With PBEsol, we obtain for Al$_{3}$Cu$_{6}$EuBa$_{2}$ in C2/m a density of 5.791 g/cm³, a mean distance to the nearest neighbour of 2.614 Å, a lattice constant a of 7.410 Å, a lattice constant b of 12.83 Å, a lattice constant c of 5.913 Å and a β of the conventional cell of 114.9 °. Calculations on Zn$_{3}$Mg$_{4}$O$_{7}$ in R3 with TPSS yield a calculated widest gap near the Fermi level of 2.645 eV and a calculated gap between filled and empty levels of 2.645 eV. With PBEsol+D3(BJ), we obtain for the $\mathrm{O_{N}}$ defect (site 7 of 8) in ordered In$_{0.125}$Ga$_{0.875}$N in Pm (site fraction 1/16) (remark: doubtful: it includes the strain energy of another functional's geometry) a substitution energy of -0.51 eV. With AM05, we obtain for Si substituting for Ge (8-fold site) in Ca5Ge3 in I4/mcm (1 in 12) (remark: doubtful: it includes the strain energy of another functional's geometry) a substitution energy of 0.51 eV.